Si6Ge5Sn (Pm, #6), Al_Si (site 4 of 6), sublattice concentration 1/24 / optPBE-vdW (remark: doubtful: it includes the strain energy of another functional's geometry) / substitution energy 0.3 eV
BaLaAgS3 (Cmcm, #63), Cl_S (5-fold site), sublattice concentration 1/18 / SOGGA (remark: doubtful: it includes the strain energy of another functional's geometry) / substitution energy 0.2 eV
NbCo3Al2 (P4/mmm, #123), Ge_Al, sublattice concentration 1/8 / HSE06 (remark: doubtful: it includes the strain energy of another functional's geometry) / substitution energy 0.5 eV
langasite-type Sr3Fe3Si2SbO14, Zn_Fe, sublattice concentration 1/6 / r²SCAN (remark: not the ground state; doubtful: two programs disagree under PBEsol) / substitution energy 1.3 eV
Y2IrPd3Ga4 (P-4m2, #115), Zn_Ga (site 2 of 3), sublattice concentration 1/12 / PET-MAD-S 1.6 (machine-learned potential) / substitution energy 0.3 eV
La2Cu2O5 (Pbam, #55), W_La, sublattice concentration 1/8 / PBEsol / substitution energy 3.5 eV
Cr2WMoC4 (Pmm2), Ni substituting for Cr (site 2 of 2), 1 in 8 / BEEF-vdW (remark: doubtful: it includes the strain energy of another functional's geometry) / substitution energy 2.4 eV
trirutile WV2O6, Cr_W, sublattice concentration 1/4 / HSE06 / substitution energy 1.1 eV